1. product complex of IrF6 + Al(N(CH3)2)3 = Ir(N(CH3)2)F5 + Al(N(CH3)2)2F (gas-phase ligand exchange), quartet: PW6B95-D3(BJ)//ωB97X-D3(BJ) (remark: not checked against measurements; spin-contaminated; strong spin-orbit coupling is left out) enthalpy minus the summed enthalpies of the isolated reactants, all at 298 K -641.3 kJ mol⁻¹
2. reactant complex of the gas-phase protolysis Ni(dmap)2 + N2H4 → Ni(NH2NH)(dmap) + Hdmap, singlet; Hdmap: 1-dimethylamino-2-propanol, dmap: 1-dimethylamino-2-propoxide: r2SCAN-D4//ωB97X-D3(BJ) (remark: not checked against measurements) enthalpy minus the summed enthalpies of the isolated reactants, all at 298 K -31.7 kJ mol⁻¹
3. precursor complex in the gas-phase ligand metathesis of ReF6 with Al(C2H5)3 giving Re(C2H5)F5 and Al(C2H5)2F, doublet: r2SCAN-D4//ωB97X-D3(BJ) (remark: not checked against measurements; strong spin-orbit coupling is left out) enthalpy minus the summed enthalpies of the isolated reactants, all at 298 K -50.1 kJ mol⁻¹
4. reactant complex of the gas-phase oxidative addition Rh(C2H4)(acac) + PH3 → RhH(C2H4)(acac)(PH2), singlet; acac: acetylacetonate: ωB97M-V//ωB97X-D3(BJ) (remark: not checked against measurements) enthalpy minus the summed enthalpies of the isolated reactants, all at 298 K -165.4 kJ mol⁻¹
5. reactant-side complex in the gas-phase protolytic ligand exchange IrCl3 + (CH3)2NNH2 → Ir(CH3N(CH3)NH)Cl2 + HCl, triplet: ωB97M-V//ωB97X-D3(BJ) (remark: not checked against measurements; strong spin-orbit coupling is left out) enthalpy minus the summed enthalpies of the isolated reactants, all at 298 K -184.2 kJ mol⁻¹
6. gas-phase Ta(CH3)3I2 + Al(CH3)3 ligand-exchange product complex before dissociation into Ta(CH3)4I and Al(CH3)2I, singlet: r2SCAN-D4//ωB97X-D3(BJ) (remark: not checked against measurements) enthalpy minus the summed enthalpies of the isolated reactants, all at 298 K -52.1 kJ mol⁻¹
7. pre-reactive complex for the oxidative addition reaction NiCl2 + H2S → NiH(SH)Cl2 in the gas phase, triplet: PW6B95-D3(BJ)//ωB97X-D3(BJ) (remark: not checked against measurements) enthalpy minus the summed enthalpies of the isolated reactants, all at 298 K -68.0 kJ mol⁻¹
8. gas-phase ZrHCl3 + SiH4 ligand-exchange product complex before dissociation into ZrH2Cl2 and SiH3Cl, singlet: PW6B95-D3(BJ)//ωB97X-D3(BJ) (remark: not checked against measurements) enthalpy minus the summed enthalpies of the isolated reactants, all at 298 K 88.9 kJ mol⁻¹
9. product complex of the gas-phase silylation Cu(dmap)2 + Si2H6 → Cu(SiH3)(dmap) + SiH3OCH(CH2N(CH3)2)(CH3), doublet; dmap: 1-dimethylamino-2-propoxide: PW6B95-D3(BJ)//ωB97X-D3(BJ) (remark: not checked against measurements) enthalpy minus the summed enthalpies of the isolated reactants, all at 298 K -69.4 kJ mol⁻¹
10. product complex of the gas-phase ligand exchange Al(CH3CH(CH3)O)(CH3)2 + Ga(CH3)3 → Al(CH3)3 + Ga(CH3CH(CH3)O)(CH3)2, singlet: PBE0-D3(BJ)//ωB97X-D3(BJ) (remark: not checked against measurements) enthalpy minus the summed enthalpies of the isolated reactants, all at 298 K -110.7 kJ mol⁻¹
11. post-abstraction complex for SiH3N(CH3)2 + F → SiH2N(CH3)2 + HF (gas phase), doublet: ωB97M-V//ωB97X-D3(BJ) (remark: not checked against measurements) enthalpy minus the summed enthalpies of the isolated reactants, all at 298 K -216.4 kJ mol⁻¹
12. intermediate of the gas-phase ligand exchange Ta(N(CH3)2)5 + Al(CH3)3 → Ta(N(CH3)2)4(CH3) + Al(N(CH3)2)(CH3)2, singlet, with both the old and the new bonds: r2SCAN-D4//ωB97X-D3(BJ) (remark: not checked against measurements) enthalpy minus the summed enthalpies of the isolated reactants, all at 298 K -75.7 kJ mol⁻¹
13. precursor complex in the gas-phase ligand metathesis of RhCl(CO)2 with Ga(CH3)3 giving Rh(CH3)(CO)2 and Ga(CH3)2Cl, singlet: PBE0-D3(BJ)//ωB97X-D3(BJ) (remark: not checked against measurements) enthalpy minus the summed enthalpies of the isolated reactants, all at 298 K -116.5 kJ mol⁻¹
14. entrance-channel complex of gas-phase protonolysis, SnCl2 + (CH3)2NNH2 → Sn(CH3N(CH3)NH)Cl + HCl, singlet: r2SCAN-D4//ωB97X-D3(BJ) (remark: not checked against measurements) enthalpy minus the summed enthalpies of the isolated reactants, all at 298 K -118.1 kJ mol⁻¹
15. reactant complex of the gas-phase ligand exchange TiH(N(CH3)2)2Cl + SiH4 → TiH2(N(CH3)2)2 + SiH3Cl, singlet: ωB97M-V//ωB97X-D3(BJ) (remark: not checked against measurements) enthalpy minus the summed enthalpies of the isolated reactants, all at 298 K -5.0 kJ mol⁻¹
16. pre-reaction complex of the gas-phase protolysis Ta(OH)2F3 + H2O → Ta(OH)3F2 + HF, singlet: PBE0-D3(BJ)//ωB97X-D3(BJ) (remark: not checked against measurements) enthalpy minus the summed enthalpies of the isolated reactants, all at 298 K -65.5 kJ mol⁻¹
17. pre-reaction complex of the gas-phase protolysis AlH(CH3)2 + H2O2 → AlH(CH3)(OOH) + CH4, singlet: PBE0-D3(BJ)//ωB97X-D3(BJ) (remark: not checked against measurements) enthalpy minus the summed enthalpies of the isolated reactants, all at 298 K -75.6 kJ mol⁻¹
18. pre-reaction complex of the gas-phase protolysis HfHF3 + H2 → HfH2F2 + HF, singlet: r2SCAN-D4//ωB97X-D3(BJ) (remark: not checked against measurements) enthalpy minus the summed enthalpies of the isolated reactants, all at 298 K -2.0 kJ mol⁻¹
19. the product complex of the gas-phase ligand exchange Ir(acac)(cod) + Al(CH3)3 → Ir(CH3)(cod) + Al(acac)(CH3)2, singlet; acac: acetylacetonate, cod: 1,5-cyclooctadiene: ωB97M-V//ωB97X-D3(BJ) (remark: not checked against measurements) enthalpy minus the summed enthalpies of the isolated reactants, all at 298 K -201.8 kJ mol⁻¹
20. reactant complex of the gas-phase insertion ScCp2Cl + SiH2 → Sc(SiH2Cl)Cp2, singlet: r2SCAN-D4//ωB97X-D3(BJ) (remark: not checked against measurements) enthalpy minus the summed enthalpies of the isolated reactants, all at 298 K -129.6 kJ mol⁻¹
21. an intermediate of the gas-phase reaction MoO2Br2 + Si(OH)3(Si(OH)3) → MoO2(Si(OH)3)Br + SiBr(OH)3, singlet, whose only reacting bonds are the old Si-Si and the new Si-Br, off the path; second reactant: a molecular model of an oxygen vacancy, which is an Si-Si bond; surface modeled: silica: r2SCAN-D4//ωB97X-D3(BJ) (remark: not checked against measurements) enthalpy minus the summed enthalpies of the isolated reactants, all at 298 K -25.0 kJ mol⁻¹
22. reactant complex of the gas-phase abstraction Rh(EtCp)(CO)2 + Br → Rh(cyclo[C(CHCH3)CHCHCHCH])(CO)2 + HBr, doublet: r2SCAN-D4//ωB97X-D3(BJ) (remark: not checked against measurements) enthalpy minus the summed enthalpies of the isolated reactants, all at 298 K -118.4 kJ mol⁻¹
23. product complex of the gas-phase abstraction Rh(MeCp)(chd) + O → Rh(cyclo[C(CH2)CHCHCHCH])(chd) + OH, triplet; chd: 1,3-cyclohexadiene: ωB97M-V//ωB97X-D3(BJ) (remark: not checked against measurements) enthalpy minus the summed enthalpies of the isolated reactants, all at 298 K -194.2 kJ mol⁻¹
24. post-reaction complex of the gas-phase protolysis Rh(CH2CHCH2)3 + CH3SH → Rh(CH2CHCH2)2(CH3S) + CH3CHCH2, singlet: PW6B95-D3(BJ)//ωB97X-D3(BJ) (remark: not checked against measurements) enthalpy minus the summed enthalpies of the isolated reactants, all at 298 K -63.4 kJ mol⁻¹